With r²SCAN, we obtain for a (112̄2)-oriented surface of Ti₃N (space group P6₃22) a specific surface energy of 2.5 J m⁻².